{"compound": "rhombohedral ZnSrC₂O₆", "space_group": "R3̄", "method": "r²SCAN+D3(BJ)", "lowest optical phonon at the zone centre (negative if imaginary) [cm⁻¹]": 73.81, "mean electronic relative permittivity": 2.854, "long-wavelength refractive index (mean over directions)": 1.689, "birefringence (extraordinary less ordinary index)": -0.194}
{"compound": "rhombohedral SnSe₂", "space_group": "R3̄m", "method": "r²SCAN+D3(BJ)", "remark": "without LO-TO splitting", "highest zone-center phonon frequency [cm-1]": 253}
{"compound": "triclinic Zr₂Zn₃Cs₂S₈", "space_group": "P1̄", "method": "r²SCAN+rVV10", "formation energy [eV/atom]": -1.4}
{"compound": "orthorhombic SnNaBr₃", "space_group": "Cmc2₁", "system": "(010) biaxial strain, ε = +1%", "method": "rVV10", "calculated band gap [eV]": 2.2}
{"compound": "Li7TaO6", "space_group": "R3", "system": "-1.2% biaxial strain in the (0001) plane", "method": "PET-OMat-S+D3(BJ) (machine-learned potential)", "volume [Å³/atom]": 9}
{"compound": "ZrWV4", "space_group": "F-43m", "method": "TPSS", "density of states within about 0.2 eV of the Fermi level [states/eV per atom]": 1.493}
{"compound": "monoclinic Sn₂CdPbSe₄", "space_group": "C2/m", "system": "(010) biaxial strain, ε = +3%", "method": "vdW-DF-cx", "calculated smallest direct gap [eV]": 0.786}
{"compound": "γ-CsPbI3", "space_group": "Pnma", "system": "+1% biaxial strain in the (001) plane", "method": "PBEsol", "energy relative to the unstrained cell [meV/atom]": 0.618, "mean in-plane stress, positive in tension [GPa]": 0.220}